{"compound": "cubic Sc2O3", "system": "chlorine in an interstitial position, with the pure elements as reservoirs", "method": "hybrid DFT (HSE06)", "remark": "a lower state may be missing; not checked against measurements", "defect formation enthalpy with the Fermi energy at midgap [eV]": 3.44, "most stable charge state with the Fermi level at midgap [e]": -1, "charge-state +3 formation energy (EF at the VB maximum) [eV]": 0.67, "charge-state +1 formation energy (EF at the VB maximum) [eV]": 2.50, "charge-state -1 formation energy (EF at the VB maximum) [eV]": 6.29}
{"compound": "F on O's site in amorphous In-Zn oxide (In:Zn = 1:2)", "system": "at an O site originally bonded to Zn at 1.95 Å, In at 2.15 Å, In at 2.23 Å, Zn at 2.46 Å, In at 2.48 Å", "method": "HSE06 (relaxed in HSE06)", "remark": "a learned potential made the glass; not checked against measurements; one site in one model", "incorporation energy of ½F2 into the O vacancy (initial charge 0, final charge +1, Fermi energy at the CBM, negative if exothermic) [eV]": -4.85, "incorporation energy of ½F2 into the O vacancy (initial charge +2, final charge +1, Fermi energy at the CBM, negative if exothermic) [eV]": -3.20}
{"compound": "polar o-ZrO2 with 12.5% of the cations replaced by Y, placed by filling adjacent cation planes normal to its b axis in turn, and 3.12% of the O sites vacant for compensation", "system": "stress-free, Zr28Y4O62 cell, single domain, axis 1 the long one and 3 along the polarization as counted from fluorite", "method": "DFT (r2SCAN)", "remark": "not checked against measurements; the polar phase is strongly distorted; functionals disagree widely", "piezoelectric tensor element e33 [C/m²]": -0.39}
{"compound": "the gas-phase protolysis NiCp2 + HCl → NiCpCl + CpH", "method": "ωB97M-V//ωB97X-D3(BJ)", "remark": "this method missed its lab check on transition metals' reaction enthalpies", "enthalpy of reaction at 298 K [kJ/mol]": 8.1, "Gibbs free energy of reaction at 100 °C and 1 bar [kJ/mol]": -6.6, "Gibbs free energy of reaction at 200 °C and 1 bar [kJ/mol]": -10.1, "Gibbs free energy of reaction at 300 °C and 1 bar [kJ/mol]": -13.3, "Gibbs free energy of reaction at 400 °C and 1 bar [kJ/mol]": -16.4}
{"compound": "low-density a-InGaZnO4 model with ρ = 5.24 g·cm⁻³", "system": "hydroxyl's O at interstitial H (charge -1; with two electrons trapped on metals)", "method": "r²SCAN ΔSCF", "remark": "a learned potential made the glass; without the cell's charged background, about 0.2 eV higher per unit of positive charge; some sites may ionize in a larger cell; some sites aren't minima in HSE06; most sites include a lasting rearrangement of the glass; most sites are probably less stable than at charge +1", "relative O 1s binding energy (O mean in the defect-free film set to zero), mean across the 6 sites with 1 In + 1 Ga coordination [eV]": 0.96, "relative O 1s binding energy (O mean in the defect-free film set to zero), mean across the 6 sites with 1 In + 1 Zn coordination [eV]": 0.68, "relative O 1s binding energy (O mean in the defect-free film set to zero), mean across the 3 sites with 1 In + 2 Zn coordination [eV]": 1.13}
{"compound": "In-Ga-Zn oxide (amorphous, 2:2:1 metal atomic ratio)", "system": "O atom (bonded to 1 In, 1 Ga and 2 Zn at 1.88 to 2.16 Å), defect-free, quenched sample 2", "method": "r²SCAN with semicore states", "remark": "such values missed their lab check; a learned potential made the glass", "¹⁷O NMR quadrupolar coupling parameter C_Q [MHz]": 2.10}
{"compound": "H interstitial in amorphous Ga-Zn-O (Ga:Zn = 1:1)", "system": "charge -1, as a hydroxyl whose O is bonded to Zn at 1.96 Å, Ga at 2.11 Å, Zn at 2.27 Å, with the next O 2.05 Å from H", "method": "DFT (r2SCAN)", "remark": "a learned potential made the glass; this method's wavenumbers just missed their lab check", "harmonic O-H stretching frequency [cm-1]": 3588, "R_O-H [Å]": 0.974, "Bader net charge on hydrogen [e]": 0.60}
{"compound": "amorphous HfO2 surface with an OH density of 6.7 nm⁻²", "system": "reaction Hf(NEtMe)4 → HfC12H32N4(H)* (in which the surface's O-H bond parts, with what it took from the surface in brackets; Hf(NEtMe)4 = tetrakis(ethylmethylamido)hafnium) at a full inhibitor layer of aniline (bound by aniline + OH* → C6H6N* + H2O; 4.2 per nm²), 1.19 nm² cell", "method": "HSE06-D3(BJ)//r²SCAN+rVV10", "remark": "not checked against measurements; a surface atom is drawn up, over an unknown barrier; an unconfirmed saddle; crowded by its periodic images; one patch of a glass that a learned potential made", "reaction barrier from the adsorbed state [eV]": 2.22}
{"compound": "MoS2 (2H, freestanding monolayer, 4% biaxial tension) with Mo in place of one S atom", "method": "dielectric-dependent range-separated hybrid r²SCAN", "remark": "such values missed their lab check", "(+/0) CTL above the VBM [eV]": 0.21, "(+/0) CTL below the CBM [eV]": 1.55, "vacuum-aligned ε(+1/0) [eV]": -6.16, "(0/-) CTL above the VBM [eV]": 1.33, "(0/-) CTL below the CBM [eV]": 0.43, "vacuum-aligned ε(0/-1) [eV]": -5.03}
{"compound": "O vacancy with added 2 H near the interface of amorphous SiO2 on amorphous InGaZnO4 (model 2)", "system": "1.2 Å into the amorphous InGaZnO4 from interface 1", "method": "DFT (r2SCAN)", "remark": "one site in one model; one charge is only metastable; the passivant doesn't stay bonded at the defect; the defect moves or rebonds away from this site; includes a wider rearrangement of the stack; an unsure charge correction; the same calculation in HSE06 missed its lab check", "ε(+4/+3) − E_VBM, a-InGaZnO4 [eV]": 4.01}
{"compound": "the reaction HCN* → CH* + N* on Al/Ni-terminated NiAl(110)", "method": "r²SCAN+rVV10//rev-vdW-DF2", "remark": "not checked against measurements", "ΔrE for separately adsorbed species [eV]": -0.14}
{"compound": "elementary step cyclo[CH2CH2CH2CH2CHCH]* → cyclo[CH2CH2CH2CHCHCH]* + H* on the Ru(0001) surface", "method": "harmonic transition-state theory on optB88-vdW//rev-vdW-DF2", "remark": "the same calculation in rev-vdW-DF2 missed its lab check on barriers", "200 °C forward rate constant, log10(k/s⁻¹)": 12.1, "300 °C forward rate constant, log10(k/s⁻¹)": 12.3, "400 °C forward rate constant, log10(k/s⁻¹)": 12.4, "log10(k_rev/s⁻¹) at 300 °C, per site at unit coverages": 6.4, "common logarithm of the reaction probability per molecule striking the surface from the gas at 300 °C": 0.0}
{"compound": "solid Sn3(Me)6S3", "system": "molecular crystal, space group P43212, 4 formula units per primitive cell", "method": "rev-vdW-DF2", "density ρ [g/cm3]": 2.380, "lattice constant a [Å]": 9.488, "lattice constant c [Å]": 16.818}
{"compound": "BaCu", "space_group": "P63/mmc, No. 194", "system": "r2SCAN structure", "method": "LAK + Boltzmann transport with a constant mean free path", "remark": "not checked against measurements; without dispersion, so weakly bound layers or chains may lie too far apart", "transverse Lorentz-force magnetoresistance Δρ/ρ (mean over three axes, B × MFP = 100 T nm) [%]": 5.1, "transverse Lorentz-force magnetoresistance Δρ/ρ (mean over three axes, B × MFP = 1000 T nm) [%]": 94, "relative resistivity change from orbital motion in a longitudinal magnetic field, averaged over three axes at Bℓ = 100 T nm [%]": 2.2, "relative resistivity change from orbital motion in a longitudinal magnetic field, averaged over three axes at Bℓ = 1000 T nm [%]": 30}
{"compound": "gas-phase dissociative electron attachment e⁻ + SiMe2(OH)2 → SiMe(OH)2⁻ + CH3", "method": "ωB97M-V//ωB97X-D3(BJ)", "remark": "not checked against measurements", "minimum energy thermochemically required for the reaction at 0 K [eV]": 2.99}
{"compound": "gas-phase dissociative electron attachment e⁻ + Nb(NtBu)(NEt2)3 → Nb(NtBu)(NEt2)2 + NEt2⁻", "method": "B2GP-PLYP-D3(BJ)//ωB97X-D3(BJ)", "remark": "not checked against measurements", "minimum energy thermochemically required for the reaction at 0 K [eV]": 3.09}